Computed values

According to transition-state theory on rev-vdW-DF2//r2SCAN+rVV10, the reaction MoO2Br2 → MoO2Br* + Br* at a full inhibitor layer of acetylacetone (enol) (bound by Hacac → C5H7O2* + ½ H2; 3.4 per nm²), less one molecule per cell, on clean TiN (100) facet (1.78 nm² surface unit cell, gas-phase pressure of 10 Pa) (remark: not checked against measurements; from a constrained structure, not a true saddle; the adsorbed precursor is ionized, so this holds only at about one per cell; the top may be a constrained point on the way into the layer; with estimated vibrations) has a log10 of the site-normalized net reaction rate in s⁻¹ at 250 °C, with competing channels neglected of 3.4, a log10 of the site-normalized net reaction rate in s⁻¹ at 400 °C, with competing channels neglected of 2.3 and a log10 of the site-normalized net reaction rate in s⁻¹ at 550 °C, with competing channels neglected of 1.6. According to transition-state theory on optB88-vdW//r2SCAN+rVV10, the reaction [C6H5N]H* + Ru(EtCp)2 → [C6H5N]Ru(EtCp)* + EtCpH (Ru(EtCp)2 = bis(ethylcyclopentadienyl)ruthenium) at a full inhibitor layer of aniline (bound by aniline → C6H6N* + H*; 1.7 per nm²) on bare a-HfO2 (1.19 nm² surface unit cell, gas-phase pressure of 10 Pa) (remark: not checked against measurements; crowded by its periodic images; one patch of a glass that a learned potential made; with estimated vibrations) has an E_a(from adsorbed state, 250 °C) in the Arrhenius rate law of 3.12 eV and a log k (base 10, k in s⁻¹) for the surface reaction from the adsorbed state at 250 °C of -16.2. At the HSE06-D3(BJ)//r2SCAN+rVV10 level, the reaction [C8H18O3P]* + Mo(CO)6 → [C8H18O3P]Mo(CO)5* + CO at a full inhibitor layer of octylphosphonic acid (bound by OctPO3H2 + NH2* → PC8H18O3* + NH3; 4.3 per nm²), less one molecule per cell, on amorphous Si3N4 with 4.3 NH2 and 4.3 NH per nm² (1.16 nm² cell) (remark: not checked against measurements; its edge-sharing tetrahedra may be unusually reactive; one patch of a glass that a learned potential made; the reference layer relaxed to a lower form; the slab has a lower form) shows a ΔE‡ relative to the separated reactants of 1.49 eV, an activation barrier from the adsorbed state of 2.02 eV, an energy of the adsorbed products relative to the separated reactants of 0.64 eV and a ΔE_rxn (separated reactants → separated products) of 0.65 eV. According to rev-vdW-DF2//r2SCAN+rVV10, the reaction Ru(tmm)(CO)3 → Ru(tmm)(CO)2* + CO (Ru(tmm)(CO)3 = tricarbonyl(trimethylenemethane)ruthenium) at a full inhibitor layer of phenol (bound by phenol + OH* → C6H5O* + H2O; 4.1 per nm²), less one molecule per cell, on amorphous SiO2 with 4.1 OH per nm² (1.45 nm² cell) (remark: not checked against measurements; a product has no bond to the surface, and might desorb; one patch of a glass that a learned potential made; the slab has a lower form) has an energy of the adsorbed products relative to the separated reactants of 1.78 eV and a ΔE_rxn (separated reactants → separated products) of 2.05 eV. At the transition-state theory on r2SCAN+rVV10 level, bis(ethylcyclopentadienyl)ruthenium adsorbed on a full inhibitor layer of 1,2,4-triazole (bound by triazole → C2H2N3* + ½ H2; 5.4 per nm²), less one molecule per cell, on clean (111) surface of copper (1.48 nm² surface unit cell, gas-phase pressure of 10 Pa) (remark: not checked against measurements; with estimated vibrations) shows a lg θ_eq for molecular adsorption at 250 °C, with no reactions considered of -7.9. At the transition-state theory on rev-vdW-DF2//r2SCAN+rVV10 level, the reaction HfCl4 → HfCl3* + Cl* at a full inhibitor layer of butyltrihydroxysilane (bound by Si(nBu)(OH)3 → SiC4H11O3* + ½ H2; 5.1 per nm²), less one molecule per cell, on clean (0001) surface of ruthenium (1.57 nm² surface unit cell, gas-phase pressure of 10 Pa) (remark: not checked against measurements; from a constrained structure, not a true saddle; the rate leaves out the wait in a deeper state, so may be far too fast; the reference layer relaxed to a lower form; the top may be a constrained point on the way into the layer; with estimated vibrations) shows a log k (base 10, k in s⁻¹) for the surface reaction from the adsorbed state at 250 °C of 3.4. According to optB88-vdW//r2SCAN+rVV10, bis(diethylamino)silane adsorbed on a full inhibitor layer of butanethiol (bound by BuSH → C4H9S* + ½ H2; 6.1 per nm²), less one molecule per cell, on clean (110) surface of tungsten (lateral cell area: 1.48 nm²) (remark: not checked against measurements; the reference layer relaxed to a lower form) has an adsorption energy for molecular (undissociated) adsorption, negative if favourable of -0.86 eV. At the transition-state theory on optB88-vdW//r2SCAN+rVV10 level, the reaction [C6H5N]H* + Ta(NtBu)(NMe2)3 → [C6H5N]Ta(NtBu)(NMe2)2* + HNMe2 (Ta(NtBu)(NMe2)3 = (tert-butylimido)tris(dimethylamido)tantalum) at a full inhibitor layer of aniline (bound by aniline → C6H6N* + ½ H2; 2.6 per nm²) on bare Mo(110) (1.54 nm² cell, gas at 10 Pa) (remark: not checked against measurements; with estimated vibrations) shows an E_a(from adsorbed state, 250 °C) in the Arrhenius rate law of 1.42 eV, a log k (base 10, k in s⁻¹) for the surface reaction from the adsorbed state at 250 °C of -4.0, a log10(k_rev/s⁻¹) at 250 °C of 4.6 and a log10 of the reactive uptake coefficient at 250 °C of -14.0. According to rev-vdW-DF2//r2SCAN+rVV10, the reaction Hf(MeCp)2Me(OMe) → Hf(MeCp)2(OMe)* + Me* (with one of the surface's OH pulled off it and onto the Hf in the product's settled form, so that the unit has no bond to the surface; Hf(MeCp)2Me(OMe) = methoxo(methyl)bis(methylcyclopentadienyl)hafnium) on a-InGaZnO4 (6.9 OH/nm²) (lateral cell area: 1.16 nm²) (remark: not checked against measurements; a product has no bond to the surface, and might desorb; one patch of a glass that a learned potential made; the slab has a lower form) has a reaction energy from the separated reactants to the adsorbed products, with the surface annealed of -2.30 eV. According to transition-state theory on rev-vdW-DF2//r2SCAN+rVV10, the reaction [C4H9O3P]* + Ru(tmm)(CO)3 → [C4H9O3P]Ru(tmm)(CO)2* + CO (Ru(tmm)(CO)3 = tricarbonyl(trimethylenemethane)ruthenium) at a full inhibitor layer of butylphosphonic acid (bound by BuPO3H2 → PC4H10O3* + H*; 2.8 per nm²), less one molecule per cell, on w-CoO(0001) with a bridging OH density of 5.7 × 10¹⁴ cm⁻² (Co native oxide model) (1.40 nm² surface unit cell, gas-phase pressure of 10 Pa) (remark: not checked against measurements; an unconfirmed saddle; this method nearly closes the oxide's gap; with estimated vibrations) has a log k (base 10, k in s⁻¹) for the surface reaction from the adsorbed state at 250 °C of -5.0. At the transition-state theory on rev-vdW-DF2//r2SCAN+rVV10 level, MoO2Cl2 adsorbed on a full inhibitor layer of acetic acid (bound by AcOH → C2H3O2* + ½ H2; 7.2 per nm²) on clean (111) surface of platinum (lateral cell area: 1.67 nm²) (remark: not checked against measurements; with estimated vibrations) shows a log10(k_des/s⁻¹) for molecular desorption at 250 °C of 12.9. At the transition-state theory on ωB97M-V//r2SCAN+rVV10 level, the reaction Ru(C5H5)* + H2 → RuH(C5H5)* + H* (with that H on an atom that held the fragment) on a-Ta2O5 (4.7 OH nm⁻²) holding the O-Ru(C5H5)* left by the reaction of bis(cyclopentadienyl)ruthenium with O-H*, which releases cyclopentadiene (1.27 nm² surface unit cell, gas-phase pressure of 10 Pa) (remark: not checked against measurements; a bond of the adsorbed molecule is much longer than in the gas; one patch of a glass that a learned potential made; the adsorbed and transition states count from slightly different forms of the surface; the slab has a lower form) shows an E_a(from adsorbed state, 250 °C) in the Arrhenius rate law of 1.30 eV, a log k (base 10, k in s⁻¹) for the surface reaction from the adsorbed state at 250 °C of 0.5 and a log10 of the gross forward rate per site in s⁻¹ at 250 °C, not corrected for the reverse reaction of -5.3. At the ωB97M-V//r2SCAN+rVV10 level, the reaction O-H* + HfCl4 → O-HfCl3* + HCl at a full inhibitor layer of ethanol (bound by EtOH + OH* → C2H5O* + H2O; 3.4 per nm²), less one molecule per cell, on a-MoO3 with 4.1 OH/nm² (Mo native oxide model) (lateral cell area: 1.46 nm²) (remark: not checked against measurements; from a constrained structure, not a true saddle; one patch of a glass that a learned potential made; the products lie above the transition state) shows a ΔE‡ relative to the separated reactants of -0.47 eV and an inhibitor-induced shift in transition-state energy (inhibited minus uninhibited surface, each at its best site) of -0.03 eV. At the transition-state theory on HSE06-D3(BJ)//r2SCAN+rVV10 level, the reaction O-H* + MoF6 → O-MoF5* + HF at a full inhibitor layer of acetic acid (bound by AcOH + OH* → C2H3O2* + H2O; 5.4 per nm²) on a-Al2O3 (7.2 OH/nm²) (1.11 nm² surface unit cell, gas-phase pressure of 10 Pa) (remark: not checked against measurements; from a constrained structure, not a true saddle; one patch of a glass that a learned potential made; the constraint may raise the top; the inhibitors move aside, over an unknown barrier; the reference layer relaxed to a lower form; the slab has a lower form; the true top may be higher; with estimated vibrations) shows a log10 of the site-normalized net reaction rate in s⁻¹ at 250 °C, with competing channels neglected of -27.8, a log10 of the site-normalized net reaction rate in s⁻¹ at 400 °C, with competing channels neglected of -21.8 and a log10 of the site-normalized net reaction rate in s⁻¹ at 550 °C, with competing channels neglected of -17.9. At the transition-state theory on r2SCAN+rVV10 level, the reaction Ru(C5H5)* + H2 → RuH(C5H5)* + H* (with that H on an atom that held the fragment) on amorphous WO3 with 4.1 OH per nm² (a model of tungsten's native oxide), carrying the product of O-H* + RuCp2 → O-Ru(C5H5)* + CpH (1.46 nm² surface unit cell, gas-phase pressure of 10 Pa) (remark: not checked against measurements; one patch of a glass that a learned potential made; the path was followed in a higher electronic state; the precursor's own reaction is doubtful; the product can fall back, so it assumes a further step that takes 1 s) shows a log10 of the site-normalized net reaction rate in s⁻¹ at 150 °C, with competing channels neglected of -21.9, a log10 of the site-normalized net reaction rate in s⁻¹ at 250 °C, with competing channels neglected of -19.7, a log10 of the site-normalized net reaction rate in s⁻¹ at 350 °C, with competing channels neglected of -18.2 and a log10 of the site-normalized net reaction rate in s⁻¹ at 450 °C, with competing channels neglected of -17.2. According to transition-state theory on optB88-vdW//r2SCAN+rVV10, the reaction MoO2Cl2 → MoO2Cl* + Cl* (opening one of the surface's Si-Ge bonds) on Si0.5Ge0.5(100), with OH on each dimer's Si and H on its Ge, on alternate sides of the row (1.22 nm² cell, gas at 10 Pa) (remark: r2SCAN+rVV10 missed its lab check on sticking probabilities; a lower, reacted state exists; its electronic state is in doubt; one random arrangement of the alloy; other bonds change too; with estimated vibrations) has a log k (base 10, k in s⁻¹) for the surface reaction from the adsorbed state at 250 °C of 6.8. According to rev-vdW-DF2//r2SCAN+rVV10, the reaction N-H* + MoOCl4 → N-MoOCl3* + HCl on silicon (100)-(2×1) surface in which every dimer carries one NH2 group and one hydrogen atom (NH2 always on the same side of the row) (lateral cell area: 1.18 nm²) (remark: r2SCAN+rVV10 missed its lab check on barriers; the path was followed in a higher electronic state) has a ΔE‡ relative to the separated reactants of -0.70 eV.